Calculated properties

| formula | space group | system | functional | result | experiment |
|---|---|---|---|---|---|
| monoclinic Ba₂Sn₂Sb₂As | C2/m | 119Sn Mössbauer spectrum | r2SCAN+rVV10 | chemical isomer shift of tin relative to SnO₂ or CaSnO₃ 2.48 mm/s; tin quadrupole splitting Δ -0.49 mm/s; principal component of the electric field gradient at the tin site 5.81 ×10²¹ V/m²; EFG asymmetry (Sn) 0.23 | - |
| trigonal YAgNiF₆ | P3̄1c | - | r2SCAN+U shifted to the HSE06 gap | direct absorption onset at α = 1 μm⁻¹ 5.49 eV; calculated onset–gap separation (E_onset − E_gap) 0.65 eV; direct absorption onset at α = 10 μm⁻¹ 5.62 eV; direct contribution to the absorption coefficient at 589 nm 0.00 per μm; ideal solar cell efficiency η (thickness L = 0.5 μm, direct absorption) 0.0 % | - |
| monoclinic TiPtZn₂ | P2₁/m | - | r²SCAN | E_f -0.6 eV/atom | - |
| monoclinic Fe₃Ni₇ | C2/m | - | r²SCAN | density of electronic states at εF 0.60 per eV per atom | - |
| Rb3YAc2O6 | C2/m | - | r²SCAN | distance to the convex hull 17 meV/atom; atomization energy per atom 5.34 eV/atom; mass per unit volume 6.23 g/cm^3; DFT+SOC formation energy -2.799 eV/atom | - |
| orthorhombic LuRhAl | Pnma | - | r²SCAN | Rh–Al nearest-neighbor distance 2.55 Å; Lu–Rh nearest-neighbor distance 2.82 Å | - |
| monoclinic YScSe₃ | C2/m | - | r2SCAN+rVV10 | hole effective mass at 9 degrees from the direction perpendicular to the ab plane 0.25 m_e; valence-band hole effective mass at an angle of 9° to a 0.72 m_e; hole effective mass along the b axis 0.87 m_e | - |
| monoclinic Y₂SiS₅ | P2₁/c | - | r²SCAN | E_f -1.8 eV/atom | - |
| trigonal KNaPuBr₆ | P3̄1c | - | r2SCAN+U | principal component of the electric field gradient at the potassium site 0.113 ×10²¹ V/m²; EFG asymmetry (K) 0.83; abs(CQ) for K 0.165 MHz; highest pure quadrupole resonance frequency of potassium 0.091 MHz; principal component of the electric field gradient at the sodium site 0.128 ×10²¹ V/m²; EFG asymmetry (Na) 0.83 | - |
| trigonal Ba₃U₂NpO₉ | P3̄m1 | 237Np Mössbauer spectrum | r²SCAN | neptunium isomer shift referenced to NpAl₂ -11 mm/s | - |
| trigonal CaBePH | P3m1 | - | r²SCAN | electron density-of-states effective mass 1.5 m_e; Nc at 300 K 4.6e+19 cm^-3; energy distance from the lowest conduction band to the next 1.78 eV; effective mass (holes) 0.47 m_e; hole density-of-states effective mass 0.46 m_e; VB effective density of states at 300 K 7.9e+18 cm^-3 | - |
| orthorhombic SrScF₅ | Immm | - | HSE | calculated smallest valence-to-conduction band separation at the same k-point 9.01 eV; calculated energy gap including spin-orbit interaction 9.00 eV | - |
| orthorhombic YPt₂In₅ | Immm | - | r²SCAN | ρλ product along the least favorable axis 21.2 ×10⁻¹⁶ Ω m² | - |
| orthorhombic La₂Mg₄NiCu | Amm2 | - | r²SCAN | C44 25.6 GPa; C55 32.0 GPa; C66 48.8 GPa | - |
| monoclinic La₂AgSi | P2₁/m | - | r²SCAN | principal component of the electric field gradient at the silver site 17.6 ×10²¹ V/m²; EFG asymmetry (Ag) 0.14; principal component of the electric field gradient at the silicon site -0.94 ×10²¹ V/m²; EFG asymmetry (Si) 0.45 | - |
| orthorhombic zirconia | Pnma | - | r²SCAN | shear modulus 87.1 GPa; elastic modulus (E) 223 GPa; ν 0.28; mass per unit volume 5.71 g/cm^3; B 168 GPa; A^U 0.53 | bulk modulus 332 GPa (cotunnite); ZrO2 (baddeleyite, P21/c): shear modulus 97 GPa; ZrO2 (monoclinic, P21/c): density 5.83 g/cm³ (theoretical (fully dense)); ZrO2 (phase not stated): Young's modulus 200 GPa (ceramic, in tension), Poisson's ratio 0.3 (commercial gauge block ceramic) |